Q: What does GGA-PBE give for a (100)-oriented surface of orthorhombic ordered PtGe0.5Si0.5 (#31) (5.4 Å film)?
A: The work function is 4.74 eV.

Q: What does r²SCAN give for a (111)-oriented surface of cubic Be3Mn (#221) (7.4 Å film) (remark: doubtful)?
A: The work function is 4.96 eV.

Measurements on CuO (C2/c) find a work function of 5.34 eV (photoelectric threshold of semiconductor, surface possibly not fully clean).
Q: What does GGA-PBE give for a (101)-oriented surface of tetragonal CuO (#131) (5.1 Å film)?
A: The work function is 5.62 eV.

Q: What does RPBE give for a (001)-oriented surface of orthorhombic LaMnSi2 (#63) (6.0 Å film)?
A: The work function is 3.13 eV.

Experiment gives VO2 (P21/c) a work function of 4.81 eV.
Q: What does r²SCAN give for the (001) surface of rutile VO2 (P42/mnm) (7.0 Å film) (remark: doubtful)?
A: The work function is 4.70 eV.

Task: estimate the rev-vdW-DF2 result for a sheet of GeBi2Te4 (R3m) (2 layers) (remark: doubtful).
Answer: work function 4.46 eV

Task: estimate the GGA-PBEsol result for a (110) surface slab of V2CB (about 8 Å thick ({100} on the underlying cubic axes), with Ti for the outermost V).
Answer: work function 4.60 eV

Q: What does r²SCAN give for a (11-20)-oriented surface of hexagonal FeCo5 (#187) (6.1 Å film)?
A: The work function is 4.43 eV.

In the lab, TiN (Fm-3m) shows a work function of 3.74 eV.
Q: What does GGA-PBE give for a (110)-oriented surface of rocksalt TiN (#225) (13.5 Å film)?
A: The work function is 3.12 eV.

Task: estimate the GGA-PBEsol result for a (110)-oriented surface of CuAu-type NaBi (9.7 Å film).
Answer: work function 3.16 eV

Q: What does revPBE give for a (010) surface slab of FeSb2 (about 10 Å thick, with P for the outermost Sb)?
A: The work function is 4.45 eV.

Task: estimate the GGA-PBE result for a (101)-oriented surface of tetragonal IrCoSi4 (#123) (6.4 Å film).
Answer: work function 5.01 eV

Task: estimate the GGA-PBEsol result for a (11-20)-oriented surface of trigonal Nb2C (#164) (4.7 Å film).
Answer: work function 3.57 eV

Q: What does rev-vdW-DF2 give for a (110)-oriented surface of orthorhombic TiWGe2Si2 (#22) (6.2 Å film)?
A: The work function is 4.44 eV.

Task: estimate the r2SCAN+D3(BJ) result for an atomically thin sheet of monoclinic Ga2AsI (#8) (2 layers) (remark: doubtful).
Answer: work function 4.41 eV

Q: What does GGA-PBEsol give for a (11-20) surface slab of LaGa2 (about 8 Å thick)?
A: The work function is 3.81 eV.